1. HfWN2O2 in Pc, (010) surface, 5.0-Å-thick slab: PBEsol ionization potential 7.4 eV
2. chalcopyrite CuGaSe2, Mn on the Cu site, -1.6% biaxial strain in the (001) plane, 1/8 doping: PBE calculated gap between filled and empty levels 0.000 eV
3. Hf4CN3 in R-3m: PBEsol density of states within about 0.4 eV of the Fermi level 0.262 states/eV per atom
4. NbW3Se8 in Pmm2, Mo on the W site (site 3 of 3), 1 of 6 replaced: LDA (remark: doubtful: it includes the strain energy of another functional's geometry) substitution energy -0.5 eV